[r2SCAN] orthorhombic Co2NiRu3 (space group Amm2), +3% (100) biaxial strain: maximum first-shell bond length around ruthenium = 2.782 angstrom, out-of-plane strain ε⊥ for the (100) orientation = -2.152 %
[r2SCAN+D3(BJ)] trigonal Pt3S5Se5Ti2 (space group P3m1): unit cell dimension a = 3.574 angstrom, c lattice constant = 27.64 angstrom, theoretical density = 6.713 g/cc, ⟨dNN⟩ = 2.463 angstrom
[LAK] BeAs2 (space group C2/c), -0.8% biaxial strain in the (001) plane: harmonic average of the effective mass of holes over crystal directions = 0.219 m0
[r2SCAN-L] orthorhombic Co3Ni2PdPt2 (space group Pmmm): net spin moment = 1.03 μB/atom
[PBEsol] monoclinic GeSn3W2 (space group Cm): electronic DOS in a window of about ±0.2 eV centered on the Fermi energy = 0.318 states/eV per atom
[EAM (force field)] Pd7Al (space group I4/mmm): elastic modulus C44 = 63.71 GPa, Hill-averaged Poisson ratio = 0.378
[HSE06+D3] trigonal selenium (space group P3121), shear strain of +4.5% between the [11-20] and [0001] directions: ⟨dNN⟩ = 2.348 angstrom, shortest Se nearest-neighbour distance = 2.348 angstrom, maximum first-shell bond length around selenium = 2.350 angstrom
[HSE06@PBE] orthorhombic Cl2Li5PS4 (space group Amm2), uniaxial ε_[010] = -4.5%, ε⊥ = 0: calculated min. direct gap = 3.719 eV
[r2SCAN] orthorhombic AuCs3Ge4 (space group Pmmn), uniaxial ε_[010] = -1.5%, ε⊥ = 0: strain energy = 0.969 meV atom⁻¹, uniaxial stress (tension positive) = -0.393 GPa
[SevenNet-l3i5 (machine-learned potential)] PtNi2Sn4 (space group R-3m): shear modulus (VRH average) = 27.44 GPa, E_VRH = 75.39 GPa, elastic modulus C11 = 132.6 GPa, elastic modulus C12 = 85.37 GPa, elastic modulus C13 = 79.41 GPa, elastic modulus C33 = 142.9 GPa
[BEEF-vdW] tetragonal Ge2NpRh2 (space group I4/mmm), +1.5% strain applied along the [001] axis (remark: doubtful: the cell isn't fully relaxed): net spin moment = 0.90 μB/atom
[r2SCAN] cubic LiPtRhSc (space group F-43m), keeping the MgScRhPt lattice: electronic DOS in a window of about ±0.2 eV centered on the Fermi energy = 0.324 states/eV per atom, average Fermi velocity = 8.046 10⁵ m/s, shear modulus (VRH average) = 35.71 GPa, E_VRH = 95.11 GPa, elastic modulus C11 = 126.0 GPa, elastic modulus C12 = 78.41 GPa
[PBEsol] A15 triniobium aluminide: electronic DOS in a window of about ±0.2 eV centered on the Fermi energy = 1.530 states/eV per atom
[PET-OMAD-S (machine-learned potential)] Zr5TaSi4 (space group P4/m), +1.2% biaxial strain in the (001) plane: atomic volume = 17.9 A^3/atom
[PET-OMat-S (machine-learned potential)] orthorhombic AgCuNi4 (space group Amm2): shear modulus (VRH average) = 51.39 GPa, E_VRH = 139.2 GPa, Hill-averaged Poisson ratio = 0.354, longitudinal sound velocity vl (polycrystalline) = 4.949 km s⁻¹, transverse acoustic velocity vT in polycrystalline form = 2.353 km s⁻¹, Debye temperature from elastic wave velocities = 343.1 K
[HSE06] tetragonal CSi5Sn2 (space group I-4): calculated band gap Eg = 0.89 eV